* atomic I adsorbed on Ni-terminated δ-Ni2Si(100) (axes b < a < c): rev-vdW-DF2 (remark: this method missed its lab check) adsorption energy (negative if bound) -3.11 eV, formation energy (against HI(g) and H2(g)) -1.99 eV
* wurtzite AlN with Mg on 16.7% of the cation sites and Si on 16.7% of the cation sites, (0001) film at +2% biaxial strain, one quasi-random Al32Mg8Si8N48 cell: PBEsol (remark: not checked against measurements) lattice constant a 3.188 Å, lattice constant c 4.925 Å
* metathesis reaction SnCl4 + Al(C2H5)3 → Sn(C2H5)Cl3 + Al(C2H5)2Cl in the gas phase: transition-state theory with Eckart tunneling on ωB97M-V//ωB97X-D3(BJ) (remark: not checked against measurements; overstated, as the saddle lies below the reactants) log10 of the reaction probability per collision (100 °C, high-pressure limit) -4.6, log10 of the reaction probability per collision (200 °C, high-pressure limit) -4.9, log10 of the reaction probability per collision (300 °C, high-pressure limit) -5.1, log10 of the reaction probability per collision (400 °C, high-pressure limit) -5.2
* (010)-oriented 180° domain boundary in polar orthorhombic Hf0.5Zr0.5O2, space group Pca2_1, with the tetragonal pattern reversed and the polar layers in register, which is locally Pbca, cations ordered in planes that alternate along c, at -3% biaxial strain across the polar axis: r2SCAN+rVV10 (remark: not checked against measurements) calculated band gap (of a single domain, on the supercell's k-mesh) 4.5 eV, calculated band gap (with the walls, on the supercell's k-mesh) 4.5 eV, valence band edge relative to a single domain's -0.02 eV, conduction band edge relative to a single domain's -0.03 eV
* amorphous Ga-Zn oxide (Ga:Zn = 5:1), O atom (neighbours Ga at 1.87 Å (which has 4 O), Ga at 1.91 Å (4 O), Ga at 1.93 Å (4 O); 1.81 Å from the defect) at an O vacancy (charge +2; the missing O was bonded to 2 Ga and 2 Zn; nearest metals Ga at 2.2 Å, Ga at 2.4 Å, Zn at 2.5 Å, Zn at 2.7 Å and Ga at 3.0 Å): r2SCAN (remark: such values missed their lab check; a learned potential made the glass; includes a lasting rearrangement of the glass) quadrupole coupling C_Q of ¹⁷O 4.10 MHz, field-gradient asymmetry η 0.76
* isolated system of one neutral carbon atom and one neutral argon atom, lowest-energy electronic solution found, classical scattering integral over the repulsive part of the pair potential, energy as E_CM: scalar-relativistic LDA (remark: not checked against measurements) momentum-transfer cross section (at 100 eV) 2.04 Å², momentum-transfer cross section (at 300 eV) 1.10 Å², momentum-transfer cross section (at 1000 eV) 0.436 Å², momentum-transfer cross section (at 3000 eV) 0.167 Å²
* Σ43 (761)[-111] symmetric tilt grain boundary in fcc Ir: RPBE (remark: the same calculation in r2SCAN missed its lab check; may depend on the cell's size) grain boundary energy 1.544 J/m²
* the reaction H2O* + I* → HI* + OH* on Al-terminated Al3Ti(110): harmonic transition-state theory on RPBE//rev-vdW-DF2 log10 of the backward rate constant in s⁻¹ (300 °C, per site at unit coverages) 10.8